First-principles data

LAK on r²SCAN geometries predicts that a Ga atom (bonded to 4 O; 2.90 Å from the defect) at interstitial H (charge -1; as a hydroxyl; nearest metals Zn at 2.4 Å, In at 2.5 Å, In at 2.5 Å, In at 2.6 Å and Ga at 2.9 Å) in amorphous InGaZnO4 of low density (5.53 g/cm³) (remark: such values missed their lab check; a learned potential made the glass; it may ionize in a larger cell; metals trap two of the electrons, and in HSE06 such forms are almost never as stable as charge +1) has a quadrupole coupling C_Q of ⁷¹Ga of -26.3 MHz.